First-principles data

Crystal  Symmetry  System  Functional  Median free path (heat carriers) [nm]  Median speed (heat carriers) [km/s]  Median lifetime (heat carriers) [ps]
calcium magnesium copper antimonide (Ca3Mg2Cu2Sb4)  P-3m1, trigonal  T = 300 K  r2SCAN+rVV10  23  2.3  11
zinc metaarsenite  P4_2/mbc, tetragonal  T = 600 K  r²SCAN  7.0  2.4  2.9
K2Zr(BO3)2  R-3m  at 300 K  r²SCAN  11  3.1  3.7
Na2Ca3Si3O10  C2/c, monoclinic  T = 300 K  r²SCAN  33  3.8  8.0
barium vanadium oxide (BaV3O8)  P-1, triclinic  T = 600 K  r2SCAN+U  4.4  2.5  2.1
magnesium tantalum molybdenum oxide (Mg2TaMoO6)  R3, rhombohedral  T = 600 K  r2SCAN+U  30  3.5  6.3
Ca2PbAlF9  P-1  at 300 K  r2SCAN+rVV10  3.7  1.8  2.8
nickel manganese chromium oxide (NiMnCr2O6)  R3, rhombohedral  T = 300 K  r2SCAN+U  120  4.4  23
C15 TaV2  -  T = 300 K  r²SCAN  74  2.4  28
ZrGeTeSe3  Cmc21  at 300 K  r2SCAN+rVV10  49  1.8  24
intermetallic Cs2NaBi  P6_3/mmc, hexagonal  T = 300 K  r2SCAN+rVV10  10  1.1  8.2
wolframite InTaO4  P2/c  at 600 K  r²SCAN  20  2.7  6.9